Calculated properties

Q: What does DD-PBE0 give for H interstitial in amorphous In-Ga-Zn-O (In:Ga:Zn = 1:4:1) (remark: a learned potential made the glass; the activation energy is too high, to judge by measurements)?
A: The standard deviation over samples of the long-range migration barrier from the deepest site, charge +1 is 0.11 eV.

Q: What does LC-ωPBE-D3(BJ)/SMD//B3LYP-D4 give for H2F3⁻ attack on a Si(OH)2F-OSi(OH)3 cluster representing SiO2 with Si–O bond rupture in aqueous medium (associative pathway, 3 additional explicit waters, etchant concentration 1 mol/L) (remark: this method missed its lab check)?
A: The G_rel of the reactant complex (RC) at 25 °C, with the infinitely separated reactants set to zero is 1.0 kJ/mol.